First-principles data

When CBr3F3Ge (C2/m) (in the CCl3F3Ge lattice) is calculated with DFT-LDA, the harmonic mean of the directional hole effective masses is 1.482 m_0.
When Li4CuBr5 (R3m) (+1% uniaxial strain along [11-20]) is calculated with r2SCAN meta-GGA, the harmonic mean of the directional hole effective masses is 1.305 m_0, the total energy per atom referenced to zero strain is 0.104 meV per atom and the tension-positive uniaxial stress is 0.266 GPa.
When Cs2CdSbH (P2_1/m) (in the Cs2CdAsH lattice) is calculated with DFT (PBEsol), the harmonic mean of the directional hole effective masses is 0.323 m_0 and the median of the optical transition energies is 3.438 eV.
We ran rev-vdW-DF2 on Se2S (P1) (-2.4% biaxial strain in the (001) plane) and found that its harmonic mean of the directional hole effective masses is 0.592 m_0, its total energy per atom referenced to zero strain is 2.345 meV per atom and its mean in-plane stress (negative in compression) is -0.498 GPa.
We ran HSE06+D3 on C18H8N4O2 (C2/m) (at 0.5 GPa) (remark: doubtful) and found that its harmonic mean of the directional hole effective masses is 1.774 m_0.
We ran rVV10 on C18H16N4O2 (P-1) (P = 2 GPa) (remark: doubtful) and found that its harmonic mean of the directional hole effective masses is 3.532 m_0.
We ran DFT (PBEsol) on BaSrRhH5 (Imm2) (uniaxially strained by +1.2% along [100]) (remark: doubtful) and found that its harmonic mean of the directional hole effective masses is 1.129 m_0.
We ran DFT-LDA on Pb4GeSe3Te2 (R-3m) (in the Pb4SnSe3Te2 lattice) (remark: doubtful) and found that its harmonic mean of the directional hole effective masses is 0.107 m_0.
When In2Ga3AlAs6 (C222) is calculated with DFT (PBEsol) (remark: doubtful: the gap is so narrow that the bands may be inverted), the harmonic mean of the directional hole effective masses is 0.054 m_0.
We ran DFT (PBEsol) on Ca2PbO4 (I4/mmm) (in the Ca2ZrO4 lattice) and found that its harmonic mean of the directional hole effective masses is 0.573 m_0.
When Na8AgAuBr6 (Immm) is calculated with DFT (PBEsol), the harmonic mean of the directional hole effective masses is 0.467 m_0.
We ran r²SCAN+SOC on BaSrHfS4 (Cmmm) (ε_biax = -0.5% in the (001) plane) (remark: doubtful) and found that its harmonic mean of the directional hole effective masses is 0.878 m_0.
We ran DFT-LDA on C7H7IN2S (P-1) (P = 2 GPa) and found that its harmonic mean of the directional hole effective masses is 1.982 m_0.
We ran rev-vdW-DF2 on 2H-SnS2 (P-3m1) (sheared by +3.6% between the [1-100] and [11-20] axes) and found that its harmonic mean of the directional hole effective masses is 0.819 m_0, its total energy per atom referenced to zero strain is 4.144 meV per atom and its τ_shear is 1.605 GPa.
When C8H6N2O2Se4 (P-1) (+1.6% (100) biaxial strain, out-of-plane dimension fixed) is calculated with DFT-LDA, the harmonic mean of the directional hole effective masses is 0.507 m_0.
When Li8SnPbO8 (Amm2) is calculated with LDA+U, the harmonic mean of the directional hole effective masses is 1.527 m_0.